* non-crystalline In–Ga–Zn oxide with [In]:[Ga]:[Zn] = 2:1:1, In atom (bonded to 5 O; 3.36 Å from the defect) at interstitial H (charge +1; as a hydroxyl; nearest metals Ga at 2.3 Å, Zn at 2.5 Å, In at 2.7 Å, Ga at 2.7 Å and Zn at 2.8 Å): HSE06 on r2SCAN geometries (remark: such values missed their lab check, which had only other elements; a learned potential made the glass) quadrupole coupling C_Q of ¹¹⁵In 95 MHz
* non-crystalline In–Ga–Zn oxide with [In]:[Ga]:[Zn] = 3:1:2, In atom (bonded to 4 O; 3.50 Å from the defect) at interstitial H (charge +1; as a hydroxyl; nearest metals Ga at 2.7 Å, In at 2.8 Å, In at 2.8 Å, In at 2.8 Å and Zn at 2.9 Å): r2SCAN (remark: such values missed their lab check, which had only other elements; a learned potential made the glass; includes a lasting rearrangement of the glass) quadrupole coupling C_Q of ¹¹⁵In 188 MHz, field-gradient asymmetry η 0.79
* In2O3 in the amorphous phase, In atom (bonded to 5 O; 3.20 Å from the defect) at an O vacancy holding one H (charge -1; as H on metal; the missing O was bonded to 3 In; nearest metals In at 2.1 Å, In at 2.4 Å, In at 2.5 Å, In at 3.2 Å and In at 3.6 Å): HSE06 on r2SCAN geometries (remark: such values missed their lab check, which had only other elements; a learned potential made the glass; it may ionize in a larger cell; metals trap two of the electrons, and in HSE06 such forms are almost never as stable as charge +1; includes a lasting rearrangement of the glass; the sign means little, as η is near 1) quadrupole coupling C_Q of ¹¹⁵In 339 MHz
* InGaZnO4 in the amorphous phase, In atom (bonded to 5 O at 2.07 to 2.18 Å), defect-free, quenched sample 7: r2SCAN with semicore states (remark: such values missed their lab check, which had only other elements; a learned potential made the glass) quadrupole coupling C_Q of ¹¹⁵In 191 MHz
* non-crystalline In–Ga–Zn oxide with [In]:[Ga]:[Zn] = 4:1:1, In atom (bonded to 6 O at 2.07 to 2.33 Å), defect-free, quenched sample 3: r2SCAN (remark: such values missed their lab check, which had only other elements; a learned potential made the glass) quadrupole coupling C_Q of ¹¹⁵In 204 MHz, field-gradient asymmetry η 0.78
* amorphous In-Ga-Zn oxide (In:Ga:Zn = 5:1:3), In atom (neighbours O at 2.06, 2.15, 2.18 and 2.26 Å; H at 1.94 Å; nearest metal Ga at 2.95 Å; 1.94 Å from the defect) at an O vacancy holding two H (charge 0; as two H on metals; the missing O was bonded to 2 In and 1 Zn; nearest metals In at 2.1 Å, In at 2.1 Å, Zn at 2.2 Å, In at 3.2 Å and Zn at 3.2 Å): LAK on r2SCAN geometries (remark: such values missed their lab check, which had only other elements; a learned potential made the glass) quadrupole coupling C_Q of ¹¹⁵In -197 MHz, field-gradient asymmetry η 0.77
* amorphous In-Zn oxide (In:Zn = 2:1), In atom (bonded to 5 O at 2.13 to 2.20 Å), defect-free, quenched sample 1: r2SCAN (remark: such values missed their lab check, which had only other elements; a learned potential made the glass) quadrupole coupling C_Q of ¹¹⁵In 262 MHz, field-gradient asymmetry η 0.38
* non-crystalline In-Ga oxide of metal composition In:Ga = 2:1, In atom (bonded to 6 O; 3.93 Å from the defect) at an O vacancy (charge +2; the missing O was bonded to 2 In and 2 Ga; nearest metals Ga at 2.2 Å, In at 2.6 Å, In at 2.7 Å, Ga at 2.7 Å and Ga at 3.4 Å): LAK on r2SCAN geometries (remark: such values missed their lab check, which had only other elements; a learned potential made the glass) quadrupole coupling C_Q of ¹¹⁵In 192 MHz